Simulation summary

InAlPAs (R3m), (11-20) surface, 4.1 Å film by HSE => ionization energy 6.0 eV
zinc-blende cadmium(II) oxide(110) surface, 5.4-Å-thick slab by rSCAN => ionization energy 5.7 eV
Bi2Te3 (R-3m), sheet, 3 layers by PBE+D3(BJ) => ionization energy 4.9 eV; vs observed: Bi2Te3 (R-3m): ionisation energy = 5.3 eV (photoemission threshold)
wurtzite gallium(III) phosphide(11-20) surface, 7.8-Å-thick slab by PBEsol+D3(BJ) => ionization energy 5.6 eV; vs observed: GaP (F-43m): ionisation energy = 6.01 eV
chalcopyrite cadmium tin arsenide(110) surface, 6.5-Å-thick slab by GGA-PBEsol => ionization energy 5.0 eV
BaTeS2(100) surface (P-421m), 3.6-Å-thick slab by r²SCAN => ionization energy 4.5 eV
Bi4SSe5 (Pm), two-dimensional (2D) nanosheet, 2 monolayers by HSE06@PBE (remark: doubtful) => ionization energy 5.8 eV
In3GaTeSe3 (Cm), sheet, 1 layer by optB88-vdW (remark: doubtful) => ionization energy 6.1 eV
MgHgSeTe(11-20) surface (R3m), 8.9-Å-thick slab by GGA-PBEsol => ionization energy 5.5 eV
GeSiO4(110) surface (I41md), 8.6-Å-thick slab by PBE+D3 => ionization energy 8.5 eV
BiSb3Te6 (Pm), two-dimensional (2D) nanosheet, 2 monolayers by PBE+D3(BJ) => ionization energy 4.7 eV
In2GaAs3(100) surface (I-4m2), 6.2-Å-thick slab by rev-vdW-DF2 => ionization energy 5.0 eV